Computed values

formula  space group  system  method  remark  result
ordered W0.25Mo0.75N  P-3m1  C_N (next to 6 Mo), 1 in 16  DFT (PBEsol)  -  electronic density of states near the Fermi level (within about 0.4 eV) 0.375 states/eV per atom
ZrN  Immm  -  r2SCAN meta-GGA  -  electronic density of states near the Fermi level (within about 0.4 eV) 0.315 states/eV per atom
AlPO4  I-4  (100)-oriented surface, 7.6 Å film  DFT (PBEsol)  -  ionization potential (IP) 8.5 eV
MgCu2  Fd-3m  Pt_Cu, 1 in 16  PW91  doubtful: it includes the strain energy of another functional's geometry  ΔE_sub -1.2 eV
K3AgCr2O8  P-3m1  -  PBE+U  -  theoretical energy band gap 2.6 eV
Ga3Al2AsSb4  Imm2  -  DFT (PBEsol)  -  a-axis lattice constant 4.280 Å; length of lattice vector b 4.284 Å; cell parameter along the c axis 30.09 Å; density 4.967 g/cm³; avg. NN distance rNN 2.602 Å; minimum nearest-neighbour distance 2.516 Å
Ta2NbC3  P-3m1  (10-10)-oriented surface, 5.4 Å film  DFT-LDA  -  surface energy γ 3.9 J/m²
K6Au2Si5Ge3  Pm  -  DFT (PBEsol)  -  mean atomic volume 29 Å^3/atom
CoCuTe4  P21/c  (001)-oriented surface, 12.7 Å film  DFT (PBEsol)  -  surface energy γ 0.5 J/m²
ordered W0.5Mo0.5Si2  Cmmm  (100)-oriented surface, 9.0 Å film  DFT-LDA  -  avg. NN distance rNN 2.511 Å; z_max − z_min of the slab's atomic positions 6.789 Å; minimum nearest-neighbour distance 2.483 Å
ordered AlTe0.5Se0.5  R3m  atomically thin sheet, 1 layer  PBE+D3(BJ)  doubtful  conduction band minimum below the vacuum level 3.6 eV
ordered ZnS0.5Se0.5  P63mc  (10-10)-oriented surface, 3.4 Å film  PBE+D3  doubtful: it includes the strain energy of another functional's geometry  surface energy γ 0.5 J/m²
CdCuO2  P3m1  Fe_Cu (site 2 of 2), 12.5% Fe  DFT (PBEsol)  doubtful  spin polarization ratio near the Fermi energy -7.92 %; net spin magnetisation per cell 6.968 μ_B
Pd6GeSi2  P3  V_Si× (site 2 of 2), 27-atom cell, from the pure elements  r²SCAN+rVV10  doubtful: it includes the strain energy of another functional's geometry  defect formation energy 3.0 eV
In2AlN3  Cm  V_N× (site 4 of 6), 24-atom cell  DFT (PBE)  doubtful  net spin magnetisation per cell 0.327 μ_B; largest atomic spin magnetic moment 0.057 μ_B
CuFe2O4  I41/amd  Na_Cu, 1 in 4  PW91  doubtful: it includes the strain energy of another functional's geometry  ΔE_sub -1.8 eV
Sr2PdZnSi6  Cm  -  DFT (PBE)  -  a-axis lattice constant 10.87 Å; length of lattice vector b 4.412 Å; cell parameter along the c axis 8.726 Å; density 4.460 g/cm³; avg. NN distance rNN 2.634 Å; conventional unit-cell parameter β 113.4 degrees
LaYTe6  -  neutral Te vacancy (next to 2 La and 4 Te) in a sheet, 32-atom cell  DFT (PBEsol)  doubtful  WF 4.9 eV
chalcopyrite AgInSe2  -  Cu_i×, 32-atom cell  r2SCAN meta-GGA  -  largest displacement of a host atom 0.220 Å
TiVO4  P21  -  r²SCAN+rVV10  -  theoretical energy band gap 0.0 eV
C11b WSi2  -  H_i×, 27-atom cell, W-rich  PET-OMAD-S (machine-learned potential)  -  defect formation energy 1.2 eV
AgInSeTe  I212121  In_i×, 32-atom cell  DFT (PBE)  -  theoretical widest gap in the density of states around EF 0.261 eV; theoretical HOMO-LUMO energy gap ΔEHL 0.000 eV
HfPtSi  Pnma  (110)-oriented surface, 5.0 Å film  DFT (PBEsol)  -  theoretical energy band gap 0.0 eV
YAlO3  R-3c  (11-20)-oriented surface, 10.6 Å film  RPBE  doubtful: it includes the strain energy of another functional's geometry  surface energy γ 1.0 J/m²